DFT results

gaseous CoCl3
functional: PBE0-D3(BJ)
energy of the broken-symmetry triplet relative to the quintet: 80.9 kJ/mol